With r2SCAN, we obtain for Al at the Ir(111)‖3C-SiC(111) coincidence interface, SiC being Si-terminated (solute coverage 1 atom per 0.77 nm², 4:3 coincidence cell, 30° rotation, SiC strained 1.9% and 1.9%) (remark: this method missed its lab check; an idealized interface, with no sites tried inside the SiC; the conductor would break within itself first) a Rice-Wang change in the work of separation per solute atom (negative if embrittling) (solute on the Ir fracture surface) of -0.11 eV and a change in the work of separation per area (solute on the Ir fracture surface) of -0.02 J/m².
Calculations on a short-circuited Pt(111)/wurtzite Al0.67Sc0.33N(0001)/Pt(111) capacitor (16-cation-layer monodomain film, minority cations ordered in zigzag chains, sharp interfaces, fcc Pt electrodes strained to the film lattice, layer index increasing in the direction of the polarization) with r2SCAN+rVV10 (remark: not checked against measurements) yield an out-of-plane polar cation-anion offset in cation plane 7 of 0.51 Å, an out-of-plane polar cation-anion offset in cation plane 8 of 0.51 Å, an out-of-plane polar cation-anion offset in cation plane 9 of 0.51 Å, an out-of-plane polar cation-anion offset in cation plane 10 of 0.51 Å, an out-of-plane polar cation-anion offset in cation plane 11 of 0.51 Å and an out-of-plane polar cation-anion offset in cation plane 12 of 0.51 Å.
With r2SCAN, we obtain for tin-doped HfO2 in the polar Pca2_1 phase, Sn on 6.25% of cation sites (σ = 0, Hf30Sn2O64 SQS (one configuration), homogeneous P reversal through P4_2/nmc) (remark: not checked against measurements) a switching barrier of 83.5 meV per formula unit, an energy of the reversed state relative to the start, with the dopants left in place of 0.7 meV per formula unit and a spontaneous polarization (half the charge switched along c) of 50.3 μC/cm².
Calculations on the etch step (*O)3TiF + HF(g) + H2O(g) → (*O)2TiF2···*OH + H2O(g) (HF adding across the Ti-O back bond, with H2O as the proton's relay; Ti in place of the reacting Si atom) on α-cristobalite SiO2(101) slab terminated by 4.9 single Si–OH groups per nm² of surface (periodic slab with a lateral area of 1.63 nm²) with r2SCAN+rVV10 (remark: so low a frequency is only rough) yield a lower bound on the transition state's imaginary frequency of 154 cm-1.
With LC-ωPBE-D3(BJ)/SMD//B3LYP-D4 with no outer waters, we obtain for the aqueous conversion of [Ce(C6H4O2)(OH)(H2O)4] (distorted pentagonal bipyramidal, doublet, ligand bound by 2 phenolic O) to [Ce(C6H4O2)(OH)(H2O)3] (trigonal prismatic, doublet, ligand bound by 2 phenolic O) (balanced by liquid water; ligand, in any protonation state: catecholate) (remark: not checked against measurements) a standard Gibbs energy change at 25 °C of -7.7 kJ/mol.
Calculations on Ru in place of one W atom 5.1 Å below the Si-terminated tetragonal WSi2(112) surface with rev-vdW-DF2 yield a height of Ru above the clean surface's top atoms of -5.11 Å, a displacement of Ru from the lattice site of 0.01 Å, a distance from Ru to the nearest Si of 2.62 Å, a distance from Ru to the nearest W of 3.17 Å, a Bader charge of Ru of -0.61 e and a largest displacement of a host atom of 0.12 Å.
With r2SCAN+rVV10, we obtain for HfO2:La,F (Pbcn, La cation fraction 3.12%, F anion fraction 1.56%) (stress-free, Hf31LaO63F SQS supercell, one configuration) a volume per cation site of 36.80 Å³.
Calculations on the γ-line for a rigid shift of 1/3[2-1-10] on the (0001) plane of indium monophosphide (space group P6_3mc, hexagonal) (cut between bilayers, i.e. shuffle set) with LDA on r2SCAN geometries (remark: not checked against measurements) yield a unstable stacking fault energy (also relaxed sideways) of 861 mJ/m².
With RPBE//rev-vdW-DF2, we obtain for the reaction SiHN(CH3)2* → N(CH3)2* + SiH* on Si-terminated ZrSi2(021) (axes c < a < b) (remark: not checked against measurements) a reaction energy (each species adsorbed separately) of -0.45 eV.
With r2SCAN+rVV10, we obtain for wurtzite GaN with Ge on 6.25% of the cation sites and compensating vacancies on 2.08% of the cation sites (stress-free, one quasi-random Ga44Ge3N48 cell) a mean Born effective charge of Ga (perpendicular to c) of 2.64 e, a mean Born effective charge of Ga (along c) of 2.78 e, a mean Born effective charge of Ge (perpendicular to c) of 3.12 e, a mean Born effective charge of Ge (along c) of 3.22 e, a mean Born effective charge of N (perpendicular to c) of -2.62 e and a mean Born effective charge of N (along c) of -2.75 e.
Calculations on the reaction Ni(tmeda)Cl2* → Ni(CH3N(CH2)CH2CH2N(CH3)CH3)Cl2* + H* on Al/Ni-terminated NiAl(110) (tmeda: tetramethylethylenediamine) with optB88-vdW//rev-vdW-DF2 (remark: this method puts whole depositions too far uphill) yield a reaction energy (each species adsorbed separately) of -0.12 eV.
With rev-vdW-DF2, we obtain for AlCl2F adsorbed on the Al/Rh termination of RhAl(110) (remark: this method missed its lab check; some starts fell apart, so it may be short-lived) an adsorption energy (negative if bound) of -2.04 eV and a formation energy (against Al(s), HCl(g), HF(g) and H2(g)) of -5.29 eV.
With PBE0-D3(BJ)//ωB97X-D3(BJ), we obtain for the unimolecular decomposition of IrFCl2(g) to IrFCl(g) and Cl(g) (remark: not checked against measurements) a bond dissociation energy at 0 K of 2.62 eV.
With transition-state theory on optB88-vdW//r2SCAN+rVV10, we obtain for the reaction Mo(NtBu)2(NMe2)2 → Mo(NtBu)2(NMe2)* + NMe2* (Mo(NtBu)2(NMe2)2 = bis(tert-butylimido)bis(dimethylamido)molybdenum) at a full inhibitor layer of aniline (bound by aniline → C6H6N* + ½ H2; 4.5 per nm²) on bare (100) face of TiN (supercell area 1.78 nm², p_gas = 10 Pa) (remark: not checked against measurements; from a constrained structure, not a true saddle; its electronic state is in doubt; the final products' energy is unknown; with estimated vibrations) a log10 of the net rate per site in s⁻¹, ignoring competing reactions (150 °C) of -61.9, a log10 of the net rate per site in s⁻¹, ignoring competing reactions (250 °C) of -51.5 and a log10 of the net rate per site in s⁻¹, ignoring competing reactions (350 °C) of -44.4.
Calculations on an In atom (bonded to 6 O at 2.15 to 2.28 Å) in amorphous mixed oxide of indium, gallium and zinc in the atomic proportions 3:1:1 (no defects, quench #2) with HSE06 on r2SCAN geometries (remark: such values missed their lab check, which had only other elements; a learned potential made the glass) yield a quadrupole coupling C_Q of ¹¹⁵In of -110 MHz.
With PBEsol ΔSCF on HSE06 geometries, we obtain for a C atom (bonded to 1 C at 1.52 Å and 3 Si at 1.95 to 2.01 Å; 1.5 Å from the defect's centre; 1.3 Å into the 4H-SiC from the interface at the Si face (0001) of 4H-SiC) at a C dangling bond (backed by three C, a C on a Si site of the top layer) (charge +1; 1.2 Å into the 4H-SiC from the interface at the Si face (0001) of 4H-SiC) in a stack of SiO2 on the {0001} faces of 4H-SiC (structural model 4) (remark: atoms' shifts narrowly missed their lab check; one small model of the interface) a core-level C 1s binding-energy shift (relative to the same atom without the defect) of 0.87 eV, an initial-state part of the C 1s shift (relative to the same atom without the defect) of 1.02 eV and a final-state (screening) part of the C 1s shift (relative to the same atom without the defect) of -0.15 eV.
Calculations on a single gas-phase pair of neutral Br and Kr atoms (CM-frame energies, classical scattering off the repulsive wall of the lowest electronic state found) with scalar-relativistic CCSD(T) (remark: not checked against measurements) yield a momentum-transfer cross section (at 100 eV) of 4.76 Å², a momentum-transfer cross section (at 300 eV) of 2.84 Å² and a momentum-transfer cross section (at 1000 eV) of 1.48 Å².
Calculations on La2Rh2Cd (space group P4/mbm) (r2SCAN structure) with LAK yield a product ρλ of resistivity and mean free path (constant mean free path, along a) of 29.1 ×10⁻¹⁶ Ω m², a product ρλ of resistivity and mean free path (constant mean free path, along c) of 17.2 ×10⁻¹⁶ Ω m² and a product ρλ of resistivity and mean free path (constant mean free path, from the conductivity's mean over directions) of 23.7 ×10⁻¹⁶ Ω m².
With r2SCAN, we obtain for a Zn atom (bonded to 5 O; 3.72 Å from the defect) at an O vacancy holding one H (charge -1; as H on metal; the missing O was bonded to 3 In and 1 Ga; nearest metals Ga at 1.5 Å, Zn at 1.9 Å, Ga at 2.2 Å, Zn at 3.2 Å and Ga at 3.3 Å) in amorphous form of InGaZnO4 (remark: such values missed their lab check; a learned potential made the glass; metals trap two of the electrons, and in HSE06 such forms are almost never as stable as charge +1) a quadrupole coupling C_Q of ⁶⁷Zn of -4.3 MHz and a field-gradient asymmetry η of 0.89.
Calculations on gold replacing silicon in β-trisilicon tetranitride (space group P6_3/m, hexagonal) (charge state -1) with r2SCAN (remark: such values missed their lab check; the ground state's spin is unsure) yield an initial-state N 1s binding-energy shift from the perfect crystal (one atom 2.0 Å from the defect's centre, the lower in value of 2 sorts there) of -0.80 eV, an initial-state N 1s binding-energy shift from the perfect crystal (one atom 2.0 Å from the defect's centre, the higher in value of 2 sorts there) of -0.49 eV, an initial-state N 1s binding-energy shift from the perfect crystal (one atom 2.1 Å from the defect's centre) of -0.78 eV, an initial-state N 1s binding-energy shift from the perfect crystal (one atom 2.2 Å from the defect's centre) of -1.74 eV, an initial-state Si 2p binding-energy shift from the perfect crystal (one atom 2.7 Å from the defect's centre) of -0.59 eV and an initial-state N 1s binding-energy shift from the perfect crystal (one atom 2.8 Å from the defect's centre) of 0.14 eV.
Calculations on the Ta adatom on Si/Ta-terminated CuAl2-type Ta2Si(110) (ideal cut, lowest-energy termination) with r2SCAN (remark: not checked against measurements; its lowest form is Ta on Si's site plus Si adatom; this ideal face wouldn't be stable in equilibrium) yield an effective formation energy (against the bulk, stoichiometric crystal at 300 °C) of 1.48 eV.
With B2GP-PLYP-D3(BJ)//ωB97X-D3(BJ), we obtain for the gas-phase dissociation GaH3(thf) → GaH3 + THF (thf: tetrahydrofuran) (remark: not checked against measurements) a bond dissociation energy at 0 K of 0.76 eV.
With optB88-vdW//rev-vdW-DF2, we obtain for CF2 adsorbed on the Ir(211) surface (remark: the same calculation in rev-vdW-DF2 missed its lab check) a formation energy (against HF(g), CH4(g) and H2(g)) of 1.28 eV.
With PBEsol on rescaled r2SCAN geometries, we obtain for a free-standing 0.84 nm diameter [2-1-10] nanowire of NbSi2 (space group P6222) (18 atoms per repeat, as Nb6Si12) (remark: partly reconstructed from the ideal cut) a density of states at the Fermi level of 0.390 states/(eV atom).